Computed values

r2SCAN+rVV10 predicts that the reaction O-H* + CoCp2 → O-Co(C5H5)* + CpH (CoCp2 = bis(cyclopentadienyl)cobalt) at a full inhibitor layer of (dimethylamino)trimethylsilane (bound by SiMe3(NMe2) + H* → SiC3H9* + C2H7N; 2.8 per nm²) on a-SiO2 (4.1 OH/nm²) (supercell area of 1.45 nm²) (remark: not checked against measurements; a higher saddle may lie on the way; from a constrained structure, not a true saddle; one patch of a glass that a learned potential made; the slab has a lower form) has a transition-state level, with the zero of energy at the separated reactants of 2.42 eV, an E_a from the adsorbed state of 2.94 eV and a ΔE_TS = E_TS(with inhibitor) − E_TS(without inhibitor), best site on each surface of 2.40 eV.